DFT results

nickel monosilicide (space group #62), Mg_Si by RPBE on r²SCAN geometries (remark: not checked against measurements) -> solution energy (against bulk Mg and bulk Si) 0.50 eV
added Ag atom in a-W₃₆Si₁₄N₅₀, starting positions at the largest voids, after relaxation, mean over sites by r2SCAN (remark: not checked against measurements; a learned potential made the glass) -> solution energy (against bulk Ag) 1.03 eV